TiVO4 (Imm2), (010) surface, 7.5 Å film / HSE06 / electron affinity (EA): 4.31 eV